Computed values

| compound | space group | system | theory | result |
|---|---|---|---|---|
| HgCd2SSe2 | P3m1 | on the lattice of HgZn2SSe2 | r²SCAN | average nearest-neighbor distance 2.468 angstrom; mean distance between the cadmium site and the 4 closest atoms 2.470 angstrom |
| MnSr₂O₃ | Immm | +1% strain along [010], no Poisson relaxation | r²SCAN | average nearest-neighbor distance 2.145 angstrom; min. O–1NN distance 1.956 angstrom; longest O–X distance (X = first-shell neighbor) 1.966 angstrom |
| D03 AlFe₃ | - | +3.6% equibiaxial strain in (111), other strain components zero | r²SCAN | average nearest-neighbor distance 2.502 angstrom; min. Fe–1NN distance 2.498 angstrom; longest Fe–X distance (X = first-shell neighbor) 2.590 angstrom |
| GeSn₆C | P3m1 | +2.4% equibiaxial strain in (0001), other strain components zero | r²SCAN | average nearest-neighbor distance 2.574 angstrom; min. C–1NN distance 2.216 angstrom; longest C–X distance (X = first-shell neighbor) 2.216 angstrom |
| Pt₂B | P6₃/mmc | +2.25% equibiaxial strain in (0001), other strain components zero | r²SCAN | average nearest-neighbor distance 2.207 angstrom; min. B–1NN distance 2.207 angstrom; longest B–X distance (X = first-shell neighbor) 2.207 angstrom |
| CuKCl₂ | R3̄m | +2% equibiaxial strain in (0001), other strain components zero | r²SCAN | average nearest-neighbor distance 2.367 angstrom; min. Cu–1NN distance 2.096 angstrom; longest Cu–X distance (X = first-shell neighbor) 2.096 angstrom |
| Al2ZrN2 | R-3m | on the lattice of Sc2ZrN2 | r2SCAN+D3(BJ) | average nearest-neighbor distance 2.142 angstrom; mean distance between the aluminum site and the 3 closest atoms 2.041 angstrom |
| CaMg2Ga2N4 | Cm | on the lattice of CaMg2Al2N4 | r²SCAN | average nearest-neighbor distance 2.007 angstrom; mean distance between the gallium site and the 4 closest atoms 1.944 angstrom |